Calculated properties

low-density a-InGaZnO4 (ρ = 5.53 g/cm³), O atom (neighbours Ga at 1.88 Å (which has 4 O), Zn at 2.02 Å (4 O), Zn at 2.04 Å (4 O), In at 2.23 Å (3 O); 4.66 Å from the defect) at an O vacancy holding one H (charge 0; as H on metal; the missing O was bonded to 3 In and 1 Ga; nearest metals Ga at 1.9 Å, In at 2.6 Å, In at 2.6 Å, In at 3.2 Å and Ga at 3.2 Å) by r2SCAN (remark: not checked against measurements; a learned potential made the glass; this form is never the stable one in HSE06) -> isotropic hyperfine interaction constant of the ¹⁷O nucleus -49.9 MHz, oxygen-17 principal hyperfine parameter A of smallest magnitude -36.2 MHz, ¹⁷O HFC tensor principal value of intermediate magnitude -36.4 MHz, ¹⁷O hyperfine coupling Azz (largest-magnitude principal value) -77.0 MHz